DFT results

1. Y- and F-doped o-HfO2 (Pca2₁), Y on 6.25% of cation sites and F on 3.12% of anion sites, stress-free, one Hf30Y2O62F2 SQS, most favourable unconstrained ferroelectric reversal path identified in a cell of 32 f.u.: r²SCAN (remark: not checked against measurements) energy barrier for polarization reversal 53.6 meV per formula unit
2. Gd- and F-doped o-ZrO2 (Pca2₁), Gd on 6.25% of cation sites and F on 3.12% of anion sites, unstressed, one Zr30Gd2O62F2 SQS, uniform polarization inversion, SA-type oxygen displacement across the cation planes, Pbcm structure on the path: LDA (remark: not checked against measurements) energy barrier for polarization reversal 137.2 meV per formula unit, energy of the switched state referenced to the as-built state, dopants staying on the same sites 5.5 meV per formula unit, P_s along c (ΔP/2) 65.6 μC/cm2